Simulation summary

compound; space group; system; method; hole effective mass (harmonic mean over directions) [m0]; average in-plane stress (σxx + σyy)/2 (tensile > 0) [GPa]
monoclinic ordered GeS0.5Se0.25Te0.25; Pm; +2% biaxial strain in the (001) plane; DFT-LDA; 0.390; 1.929